First-principles data

SiGe (R3), Al substituting for Ge (next to 2 Ge and 2 Si), 1 in 16 by optB88-vdW => calculated energy gap between occupied and unoccupied states 0.000 eV
caesium iodate (Pmn2_1, no. 31), nitrogen-for-oxygen substitution (5-fold site), 1 out of 18 by r2SCAN+rVV10 => calculated energy gap between occupied and unoccupied states 1.309 eV
MgPb2Sn2S5 (R3m, no. 160), arsenic-for-sulfur substitution (site 3 of 5), 1 out of 15 by GGA-PBEsol => calculated energy gap between occupied and unoccupied states 0.000 eV
Mg2HgZn3S6 (Cm, no. 8), antimony-for-zinc substitution (site 3 of 3), 1 out of 9 by B1WC => calculated energy gap between occupied and unoccupied states 0.958 eV, net μ_spin per cell 1 μ_B, maximum spin magnetic moment on a single atom 0.487 μ_B
GeSbF5 (P1, no. 1), tin-for-antimony substitution (site 2 of 2), 1 out of 4 by RS-DDH => calculated energy gap between occupied and unoccupied states 2.932 eV, net μ_spin per cell 1 μ_B, maximum spin magnetic moment on a single atom 0.527 μ_B
pyrochlore indium pyrosilicate, copper-for-silicon substitution, 1 out of 8 by HISS => calculated energy gap between occupied and unoccupied states 1.969 eV, net μ_spin per cell 1 μ_B, maximum spin magnetic moment on a single atom 0.520 μ_B
LiPbBr3 (P2_1/m, no. 11), gallium-for-lead substitution, 1 out of 6 by r2SCAN meta-GGA => calculated energy gap between occupied and unoccupied states 0.588 eV
Ga8NP7 (R3, no. 146), neutral phosphorus vacancy (site 3 of 3), 32-atom host supercell by DFT-LDA => calculated energy gap between occupied and unoccupied states 0.000 eV